rhombohedral Al4C3 (R-3m), +1.5% biaxial strain in the (0001) plane by CHGNet 0.3.0 (machine-learned potential) → lowest optical phonon frequency at Γ (imaginary shown as negative) 129.6 cm⁻¹
V3PbC (Pm-3m) by DFT-PBE → cell parameter a 4.106 Å
Mn6SnGeC2 (P4/mmm), +3% uniaxial strain along [001] by DFT-PBE → cell parameter a 3.829 Å, unit cell dimension c 7.931 Å, mass per unit volume 7.782 g/cm³, average nearest-neighbor distance 2.084 Å, minimum distance from Sn to its nearest neighbors 2.708 Å, longest Sn–X distance (X = first-shell neighbor) 2.867 Å
MoVC (P3m1) by DFT (LDA) → volume 11.3 Å^3/atom
hexagonal NbTa₂N₃ (P6₃/mmc) by PW91 → electronic density of states near the Fermi level (within about 0.4 eV) 0.272 states/eV per atom
orthorhombic calcium dibromide by DFT-PBEsol → lowest optical phonon frequency at Γ (imaginary shown as negative) 36.31 cm⁻¹, orientationally averaged electronic relative permittivity ε_r,∞ 3.312, static refractive index n(0) averaged over directions 1.820
trigonal CuMnTe₂ (P-3m1) by PET-OMat-S (machine-learned potential) → lowest optical phonon frequency at Γ (imaginary shown as negative) 69.52 cm⁻¹
orthorhombic ordered Ge₀.₂₅Si₀.₇₅ (Pmc2₁), under +6.75% shear between [001] and [100] by GFN1-xTB (tight binding) → strain-induced change in total energy 10.24 meV/atom, shearing stress 2.138 GPa